formula & symmetry & system & functional & remark & result \\
\hline
AsIrS & #31 & - & GGA-PBEsol & - & min. optical phonon freq. at Γ (imag. as negative) 114.8 cm⁻¹; strong-absorption onset (α = 10 μm⁻¹) 1.942 eV; reflectance at 589 nm 45.43 %; real refractive index (589 nm) 5.018; optical constant k at λ = 589 nm 0.750; real refractive index (193 nm) 1.763 \\
rutile F$_2$Mg & - & - & r²SCAN & - & min. optical phonon freq. at Γ (imag. as negative) 84.50 cm⁻¹ \\
Ag$_4$Au$_3$In$_2$ & #12 & - & GGA-PBEsol & - & min. optical phonon freq. at Γ (imag. as negative) 49.58 cm⁻¹ \\
CrFe$_2$Si$_3$ & #65 & - & PET-OMat-S (machine-learned potential) & - & min. optical phonon freq. at Γ (imag. as negative) 116.6 cm⁻¹ \\
CF$_4$ & #15 & - & PET-OMAD-S+D3(BJ) (machine-learned potential) & - & min. optical phonon freq. at Γ (imag. as negative) 18.49 cm⁻¹ \\
Be$_2$CdHgS$_4$ & #121 & - & MACE-MPA-0 (machine-learned potential) & - & min. optical phonon freq. at Γ (imag. as negative) 67.62 cm⁻¹ \\
C20H20S2 & P-1 & at 2 GPa & rVV10 & - & min. optical phonon freq. at Γ (imag. as negative) 69.36 cm⁻¹ \\
C$_4$H$_3$N$_3$ & #7 & at 3 GPa & r2SCAN+D3(BJ) & - & min. optical phonon freq. at Γ (imag. as negative) 78.85 cm⁻¹ \\
KScS2 & P63/mmc & - & SevenNet-l3i5 (machine-learned potential) & - & min. optical phonon freq. at Γ (imag. as negative) 56.32 cm⁻¹ \\
FeNi$_9$Pd$_2$ & #123 & - & EAM (force field) & - & min. optical phonon freq. at Γ (imag. as negative) 93.98 cm⁻¹ \\
RbReO3Cl & P21/m & - & MACE-MPA-0 (machine-learned potential) & doubtful: it relaxed to a cell whose proportions differ from the given one's by over 8% & min. optical phonon freq. at Γ (imag. as negative) 23.56 cm⁻¹ \\
Ac2SeTeH2 & P-3m1 & - & SevenNet-l3i5 (machine-learned potential) & - & min. optical phonon freq. at Γ (imag. as negative) 54.57 cm⁻¹ \\
AlCaCu$_2$ & #166 & - & MACE-MPA-0 (machine-learned potential) & - & min. optical phonon freq. at Γ (imag. as negative) 106.6 cm⁻¹ \\
AuLaPb & #186 & - & r²SCAN & - & min. optical phonon freq. at Γ (imag. as negative) 53.02 cm⁻¹ \\
CoMo$_4$Nb & #216 & - & GGA-PBEsol & not the ground state & min. optical phonon freq. at Γ (imag. as negative) 60.42 cm⁻¹ \\
Ag3In2 & P-3m1 & - & MACE-MPA-0 (machine-learned potential) & - & min. optical phonon freq. at Γ (imag. as negative) 46.12 cm⁻¹ \\
Li$_4$LuSc$_3$Te$_8$ & #12 & - & GGA-PBEsol & - & min. optical phonon freq. at Γ (imag. as negative) 46.64 cm⁻¹ \\
AlCu$_2$ScSe$_4$ & #39 & - & PET-OMAD-S (machine-learned potential) & - & min. optical phonon freq. at Γ (imag. as negative) 32.39 cm⁻¹ \\
LaPRh & #194 & - & PET-OMAD-S (machine-learned potential) & - & min. optical phonon freq. at Γ (imag. as negative) 50.31 cm⁻¹ \\
BaGeNi$_2$ & #194 & - & SevenNet-l3i5 (machine-learned potential) & - & min. optical phonon freq. at Γ (imag. as negative) 35.48 cm⁻¹ \\
WNi5Al4 & P4/mmm & - & GGA-PBEsol & - & min. optical phonon freq. at Γ (imag. as negative) 80.60 cm⁻¹ \\
MnOTe$_2$Y & #12 & - & PET-OMat-S (machine-learned potential) & - & min. optical phonon freq. at Γ (imag. as negative) 44.55 cm⁻¹ \\
Ba2NbO4 & I4/mmm & - & GGA-PBEsol & - & min. optical phonon freq. at Γ (imag. as negative) 89.73 cm⁻¹ \\
Cs$_2$F$_4$HfI$_2$ & #139 & - & GGA-PBEsol & - & min. optical phonon freq. at Γ (imag. as negative) -29.39 cm⁻¹ \\
AuRu$_2$Y$_3$ & #123 & - & PET-OMat-S (machine-learned potential) & - & min. optical phonon freq. at Γ (imag. as negative) 52.34 cm⁻¹ \\
HgIr$_4$Tl$_3$ & #123 & - & MACE-MPA-0 (machine-learned potential) & - & min. optical phonon freq. at Γ (imag. as negative) 57.76 cm⁻¹ \\
Co$_2$CuTa$_3$ & #123 & - & EAM (force field) & doubtful: it relaxed to a cell whose proportions differ from the given one's by over 8% & min. optical phonon freq. at Γ (imag. as negative) 84.34 cm⁻¹ \\
Ca$_2$EuSn$_4$ & #71 & - & MACE-MPA-0 (machine-learned potential) & - & min. optical phonon freq. at Γ (imag. as negative) 18.21 cm⁻¹ \\
AsBa$_4$O$_6$ & #167 & - & HSE & - & min. optical phonon freq. at Γ (imag. as negative) -701.9 cm⁻¹ \\
PdY$_3$Zn$_2$ & #123 & - & PET-OMat-S (machine-learned potential) & - & min. optical phonon freq. at Γ (imag. as negative) 66.33 cm⁻¹ \\
Cs2TaBr6 & Fm-3m & - & SevenNet-l3i5 (machine-learned potential) & - & min. optical phonon freq. at Γ (imag. as negative) 29.38 cm⁻¹ \\
Ag$_8$Fe & #139 & - & r²SCAN & not the ground state; doubtful: the run may have ended in a false, metastable or unconverged electronic or spin state & min. optical phonon freq. at Γ (imag. as negative) -176.2 cm⁻¹ \\